DFT results

Formula & Space group & Case & Method & Remark & Result \\
\hline
the reaction SiN(C(CH3)(NCH3))(CH3)* → Me-amd* + Si* on Ni/Si-terminated NiSi(010) (axes b < a < c) & - & Me-amd: N,N'-dimethylacetamidinate & harmonic transition-state theory on optB88-vdW//rev-vdW-DF2 & the same calculation in rev-vdW-DF2 missed its lab check on barriers & log10(k$_f$/s⁻¹) at 200 °C 7.7; log10(k$_f$/s⁻¹) at 300 °C 8.5; log10(k$_f$/s⁻¹) at 400 °C 9.1; log10 of the reverse reaction rate per site in s⁻¹ at unit coverages and 300 °C 4.6 \\
Ni & - & tin-vacancy complex (Sn$_\text{Ni}$–V$_\text{Ni}$), most stable configuration on the diffusion path & RPBE & this method missed its lab check & relaxation volume 4.8 Å^3 \\
bare monoclinic HfO2(-111) & - & one impact of a neutral 25 eV Xe atom, incident along the normal, aimed at a point 0.1 Å from the highest Hf atom, on a line that passes 1.69 Å from O at the top and 0.10 Å from Hf 0.9 Å below the top, slab at 0 K, depths below the host's highest atom, negative above it & r2SCAN molecular dynamics & one trajectory, not a mean & projectile d$_{NN}$ (t = 1.3 fs) 4.22 Å; projectile d$_{NN}$ (t = 11.6 fs) 3.66 Å; projectile d$_{NN}$ (t = 22.3 fs) 3.11 Å; projectile d$_{NN}$ (t = 33 fs) 2.63 Å; projectile d$_{NN}$ (t = 43.8 fs) 2.24 Å; projectile d$_{NN}$ (t = 55.7 fs) 1.89 Å \\
fivefold-coordinated site on CrF$_3$(01$\bar{1}$2) & - & reaction Cr* + F* + Hhfac(g) → Cr(hfac)* + HF(g) at a top Cr atom (originally bonded to 5 F), 1.27 nm² supercell & rev-vdW-DF2//r2SCAN+rVV10 & not checked against measurements; its electronic state is in doubt & ligand uptake energy (negative = exothermic) -1.24 eV \\
an O vacancy holding one H in amorphous In-Si oxide (In:Si = 14:1) & - & mean over sites & r2SCAN & a learned potential made the glass; not checked against measurements; only 6 of 12 sites gave a value & reaction energy per H for filling the vacancy from H$_2$ gas (negative = favorable), charge state 0 when empty and +1 when filled, Fermi level at the CBM -0.76 eV \\
zinc-blende GaAs & F-43m & Si on As's site next to a vacancy of As, net spin 1 μB at charge +1 and 0 μB at charge 0 & HSE06 & one charge is never the lowest (negative U); one vibration describes it poorly; such values missed their lab check & effective phonon energy ħΩ in charge state +1, along the +1/0 configuration coordinate 10 meV; Huang–Rhys S of the final charge state 0 after a vertical transition at the geometry of charge state +1 55; effective phonon energy ħΩ in charge state 0, along the +1/0 configuration coordinate 12 meV; full width at half maximum of the emission band at 0 K for electron capture at charge +1 0.13 eV \\
bare GaN(10$\bar{1}$0) surface & - & ordered monolayer of the carboxylic acid C13H26O2 (R-COOH → RCOO* + H*, R = dodecyl, H* on a surface anion), surface density 3.04 molecules per nm², 1 in each cell & r2SCAN+rVV10 on rev-vdW-DF2 geometries & not checked against measurements & reaction energy per molecule relative to the uncoated surface and gas-phase molecules (negative = favorable) -4.59 eV \\
CdTe & - & tellurium vacancy, spin-polarized, total moment 1 μB at charge state +1 and 0 μB at charge state 0 & r2SCAN + one-dimensional multiphonon theory with HSE06 coupling & one charge is never the lowest (negative U); one vibration describes it poorly; from an extrapolated curve; such values missed their lab check badly, and real capture can be far faster & direct MPE hole capture cross section at room temperature (initial charge 0) 1.3e-15 cm² \\
Zn substituting for Cu at the (112)[1-10] symmetric tilt grain boundary in θ-CuAl2 & - & 1.21 solute atoms per nm² & r2SCAN & may include another fault beside the boundary; a lower structure may exist & shortest Zn–Cu interatomic distance 2.44 Å; shortest Zn–Al interatomic distance 2.50 Å; normal expansion relative to the clean grain boundary 0.04 Å \\
substitutional nitrogen (N_O) with additional hydrogen near the a-SiO$_2$/a-InGaZnO$_4$ heterointerface & - & 1.3 Å deep in a-InGaZnO$_4$, measured from interface 1 & HSE06 & one site in one model; a metastable level; the passivant doesn't stay bonded at the defect; its depth differs with its charge; this method missed its lab check & (+2/+1) charge transition level above the VBM of amorphous InGaZnO$_4$ 1.20 eV; (+1/0) charge transition level above the VBM of amorphous InGaZnO$_4$ 1.50 eV \\
α-cristobalite SiO2(101) with 4.9 single silanols per nm² & - & band of the O-H stretch of OH bonded to Si (one mode per cell) at the reacting site before the step O-Ru(C5H5)* + HCOOH → O-Ru(O2CH)* + CpH (earlier: RuCp2 binds at O-H and loses Cp as CpH), 1.6 nm² cell & PBEsol & not checked against measurements & infrared intensity I$_⊥$ (per cell, field perpendicular to the surface plane) 2.1 km/mol \\
IrO$_2$ & P4$_2$/mnm & rutile-type, [001] uniaxial tension, all other stress components relaxed & r2SCAN & run without spin, though a magnetic state lies lower at the highest stress; past the first instability in r2SCAN & lateral strain ε$_{lat}$ normal to the plane containing the load axis and [100] at 15% longitudinal tensile strain -3.1 %; lateral strain ε$_{lat}$ normal to the plane containing the load axis and [100] at 17.5% longitudinal tensile strain -3.5 %; lateral strain ε$_{lat}$ normal to the plane containing the load axis and [100] at 20% longitudinal tensile strain -3.9 % \\
clean (2×2)-reconstructed InP(111)A surface & - & neutral Sb atom on P's site, 1.80 nm² supercell & rev-vdW-DF2//r2SCAN+rVV10 & r2SCAN+rVV10 missed its lab check & E$_{seg}$, 6th → 2nd atomic layer (4-fold site), negative if favorable -0.28 eV; ΔE$_{seg}$(6→2, 3-fold site), negative = favourable -0.66 eV; E(layer 4) − E(layer 6) -0.12 eV \\
GaAlSb2 & P-4m2 & interstitial Ni, an ordered alloy, with the pure elements as reservoirs & rev-vdW-DF2 with HSE06 band edges & a lower state may be missing; not checked against measurements & formation energy for E$_F$ in the middle of the band gap 1.17 eV; most stable charge state with the Fermi level at midgap 0.00 e \\
wurtzite AlN & P63mc & B on Al's site next to Mg on Al's site, charge +1, spin 1, about Cs symmetry, nucleus: N with 3 Al at 1.91 Å and 1 Mg at 2.35 Å, 5.21 Å from the atom with the most spin & PBEsol on HSE06 geometries & - & ¹⁴N isotropic hyperfine coupling constant 4.56 MHz; ¹⁴N anisotropic hyperfine constant b (A∥ = a + 2b) 9.80 MHz; ¹⁴N NQCC 3.30 MHz; Voronoi atomic spin population ρ 0.427 electrons \\
interface model 3 of SiO$_2$ on Si(001) & - & Si dangling bond (backed by three Si, a centre of the Pb family) near the interface, 0.9 Å into the Si from interface 1, total charge 0, reaction: Si-H + HCl → Si-Cl + H2 & r2SCAN + harmonic transition-state theory & one path at one site in one model; only H's modes are counted; no tunnelling; not checked against measurements & forward H/D kinetic isotope effect at 125 °C 2.1; forward H/D kinetic isotope effect at 400 °C 1.8; kinetic isotope effect on the reverse rate constant, k$_H$/k$_D$, at 125 °C 2.1; kinetic isotope effect on the reverse rate constant, k$_H$/k$_D$, at 400 °C 2.0 \\
HfN & Fm$\bar{3}$m & vanadium diffusion by exchange with a vacancy, on the Hf sublattice, in a pair with one Hf vacancy & optB86b-vdW on r2SCAN geometries & not checked against measurements; activation energies built on it missed their lab check & activation energy for migration in three dimensions 3.77 eV; highest transition-state energy among the impurity hops, referenced to the ground-state impurity–vacancy complex 3.25 eV \\
polar orthorhombic Pca21 phase of HfO$_2$ codoped with nitrogen on 1.56% and hydrogen on 1.56% of the anion sites & - & uniform switching with interconversion of polar and spacer layers, Hf$_{32}$O$_{62}$NH supercell, no external stress & r2SCAN & the same calculation in r2SCAN+rVV10 missed its lab check; another path to the same state is lower; real films switch at far lower fields & intrinsic switching field from the maximum slope of the energy path, forward 19.1 MV/cm; intrinsic coercive field from the maximum slope of the switching path, backward 14.1 MV/cm \\
antipolar orthorhombic (Pbca) Hf0.5Zr0.5O2 with Sr on 3.12% of the cation sites and compensating vacancies on 1.56% of the O sites & - & clamped to the polar phase's (001) plane at 0% biaxial strain, in its own lowest orientation, one quasi-random Zr16Hf15SrO63 cell & LDA & not checked against measurements & smallest of the three pseudocubic lattice parameters 5.003 Å; second-longest pseudocubic lattice parameter 5.032 Å; longest edge of the pseudocubic cell 5.207 Å \\
vapor-phase ligand metathesis of WOF$_4$ with BCl$_3$ giving WOClF$_3$ and BCl$_2$F & - & - & transition-state theory with Eckart tunneling on PW6B95-D3(BJ)//ωB97X-D3(BJ) & not checked against measurements & log10(k$_∞$/cm³ molecule⁻¹ s⁻¹) at 100 °C -17.1; log10(k$_∞$/cm³ molecule⁻¹ s⁻¹) at 200 °C -16.6; log10(k$_∞$/cm³ molecule⁻¹ s⁻¹) at 300 °C -16.2; log10(k$_∞$/cm³ molecule⁻¹ s⁻¹) at 400 °C -16.0 \\
clean Ge(100)-p(2×2) surface with asymmetric dimers & - & C atom (in CH3; bonded to 3 H, and to Ge of the surface) of the adsorbed product of the step AlMe2(OiPr) → AlMe(OiPr)* + Me*, adsorbate coverage of 0.78 per nm² & r2SCAN ΔSCF on r2SCAN+rVV10 geometries & its lab check passed, but had no case like this; the product may have lower forms & C 1s binding energy (referenced to the vacuum level of the adsorbate-free surface, calibrated to one measured line) 288.63 eV \\
monoclinic ZrO2 & P21/c & F on O's site next to Nb on Zr's site, charge +1, spin 1/2, on the O site with 3 Zr at a mean 2.09 Å, about C1 symmetry, nucleus: Zr with 7 O at 2.05 to 2.29 Å, 3.37 Å from the atom with the most spin & PBEsol on HSE06 geometries & hardly checked against measurements for such a metal; the isotropic part lacks core polarization & Zr-91 spin-dipolar hyperfine constant A$_{dip}$ (A∥ = A$_{iso}$ + 2A_dip) -0.62 MHz \\
gas-phase dissociative electron attachment e⁻ + Ti(C5Me5)H3 → TiH3⁻ + C5Me5 & - & - & B2GP-PLYP-D3(BJ)//ωB97X-D3(BJ) & not checked against measurements & thermochemical onset at 0 K 3.18 eV \\
Pt monomer on Os(0001) & - & - & r2SCAN+rVV10 & - & adatom–Os bond length (shortest) at the lowest-barrier diffusion transition state 2.49 Å; transition-state height above the clean surface's topmost atom, for the lowest-barrier hop 2.04 Å; net atomic charge from Bader analysis at the saddle of the easiest hop -0.33 e; magnitude of the adatom's Hirshfeld magnetic moment (spin only) at the easiest hop's transition state 0.00 μ_B \\
OH⁻ attack, with N(CH$_3$)$_4$⁺ present, on the Si-O bond of the BSG cluster Si(OH)$_3$-OB(OH)$_2$ in water & - & associative route in 1 M pre-associated etchant with 3 extra explicit solvent waters & r2SCAN-D4/SMD//B3LYP-D4 & this method missed its lab check & complexation free energy at 25 °C (reactant complex minus separated reactants) -36.0 kJ mol⁻¹; first transition-state Gibbs energy referenced to infinitely separated reactants (silicon–oxygen bond formation and 2 hydrogen transfers, 25 °C) 17.6 kJ mol⁻¹; free energy of the adduct intermediate relative to the isolated reactants at 25 °C -8.3 kJ mol⁻¹; Gibbs energy of the Si–O cleavage transition state (TS2) at 25 °C measured from the reactants at infinite separation 8.9 kJ mol⁻¹; free energy of the product complex with respect to the isolated reactants at 25 °C -38.9 kJ mol⁻¹ \\
indium gallium oxide (amorphous, 1 In per 2 Ga) & - & O atom (neighbours Ga at 2.05 Å (which has 5 O), In at 2.13 Å (4 O), Ga at 2.14 Å (6 O), In at 2.17 Å (6 O)), pristine structure from quench run 1, 1 eV line broadening, absolute energy scale set by the measured peak of ZnO & r2SCAN with a full core hole & such values missed their lab check; a learned potential made the glass & X-ray absorption onset E$_{onset}$ at the O K edge (0.25 Mb criterion) 531.74 eV; spectral centroid E$_c$ of the oxygen K-edge absorption in the range 528 to 548 eV 538.42 eV; position of the 1st of 2 absorption peaks at the O K edge 533.2 eV; O K-edge photoabsorption peak location (no. 2 of 2) 538.9 eV \\
elementary step HCOOH* → HCO* + OH* on the Ru(10$\bar{1}$5) surface precovered by cyclohexa-1,3-diene (1.2 per nm²) & - & 1.69 nm² cell, chd: 1,3-cyclohexadiene & harmonic transition-state theory on RPBE//rev-vdW-DF2 & - & log10(k$_f$/s⁻¹) at 200 °C 9.4; log10(k$_f$/s⁻¹) at 300 °C 10.1; log10(k$_f$/s⁻¹) at 400 °C 10.6; log10 of the reverse reaction rate per site in s⁻¹ at unit coverages and 300 °C 6.9 \\
rhombohedral LaAlO3 & R-3c & interstitial Ru & DD-RSH-CAM & a lower state may be missing; a further charge may be stable; this method missed its lab check & minimum stable charge q$_{min}$ 0.00 e \\
a-InGaZnO (In:Ga:Zn = 1:4:1) & - & O atom (bonded to 2 Ga and 1 Zn; to 2 Ga and 2 Zn without the defect; 3.04 Å from the defect) at an O vacancy holding one H (charge -1; as H on metal; the missing O was bonded to 1 In, 1 Ga and 1 Zn; nearest metals Zn at 2.2 Å, Ga at 2.2 Å, In at 2.5 Å, Ga at 2.8 Å and Zn at 3.1 Å) & HSE06 on r2SCAN geometries & such values missed their lab check; a learned potential made the glass; it may ionize in a larger cell; metals trap two of the electrons, and in HSE06 such forms are almost never as stable as charge +1 & nuclear quadrupole coupling constant C_Q of ¹⁷O 5.68 MHz \\
MgO & - & oxygen vacancy, spin-polarized, total moment 0 μB at charge state +2 and 1 μB at charge state +1 & r2SCAN & this method missed its lab check & (+/2+) defect level above the top of the valence band 1.77 eV; (+/2+) defect level below the bottom of the conduction band 3.92 eV \\
beta-Ga$_2$O$_3$ & C2/m & beryllium-hafnium pair (Be$_\text{Ga}$–Hf$_\text{Ga}$), S = 1/2 center of charge +1 and roughly C1 symmetry, on one Ga site coordinated by 4 O at 1.84 Å on average and another by 6 O at 2.00 Å on average & HSE06 & - & summed spin population Σρ(Be) -0.01 electrons; summed spin population Σρ(Ga) -0.01 electrons; summed spin population Σρ(Hf) 0.00 electrons; summed spin population Σρ(O) 1.02 electrons \\
surface step chd* → cyclo[CH$_2$CHCHCHCHCH]* + H* on the Mo(110) surface carrying 10.7 preadsorbed O per nm² & - & 1.12 nm² cell, chd: 1,3-cyclohexadiene & harmonic transition-state theory on optB88-vdW//rev-vdW-DF2 & the same calculation in rev-vdW-DF2 missed its lab check on clean surfaces' barriers; the layer has a lower arrangement that the search missed; the layer rearranges into a higher form than its reference, and a lower one may exist; any barrier to entering the layer is left out; may be too fast, as any rise to the separated fragments isn't counted & log10 of the reactive uptake coefficient at 300 °C, excluding site blocking by the layer 0.0 \\